crystal & system & theory & remark & result \\
\hline
amorphous Al2O3 with 7.2 OH per nm² & reaction O-H* + Ru(EtCp)2 → O-Ru(EtCp)* + EtCpH (Ru(EtCp)2 = bis(ethylcyclopentadienyl)ruthenium) at a full inhibitor layer of butylphosphonic acid (bound by BuPO3H2 + OH* → PC4H10O3* + H2O; 5.4 per nm²), less one molecule per cell,, 1.11 nm² cell & ωB97M-V//r2SCAN+rVV10 & not checked against measurements; a structure isn't fully relaxed; from a constrained structure, not a true saddle; one patch of a glass that a learned potential made; the reference layer relaxed to a lower form; the slab has a lower form & transition-state energy relative to the separated reactants 4.99 eV; transition-state energy relative to the adsorbed state 6.03 eV; transition-state energy difference between the inhibited and uninhibited surfaces (inhibited − uninhibited, each at its best site) 3.97 eV \\
amorphous HfO2 with 6.7 OH/nm² & reaction O-[C6H11]* + Hf(NMe2)4 → O-Hf(NMe2)3* + [C6H11]NMe2 (Hf(NMe2)4 = tetrakis(dimethylamido)hafnium) at a full inhibitor layer of 3-hexyne (bound by hexyne + H* → C6H11*; 2.5 per nm²), 1.19 nm² supercell & HSE06-D3(BJ)//r2SCAN+rVV10 & not checked against measurements; an unconfirmed saddle; one patch of a glass that a learned potential made & transition-state energy relative to the separated reactants 0.94 eV; transition-state energy relative to the adsorbed state 1.72 eV \\